[r2SCAN] hexagonal ruthenium in P6_3/mmc, defect pair of interstitial oxygen and off-center chlorine substituting for ruthenium, 96-site supercell, Cl–O distance 2.18 Å, no shared host neighbors, Cl coordinated by 3 Ru and O by 3 Ru: shortest O-Ru distance = 1.90 Å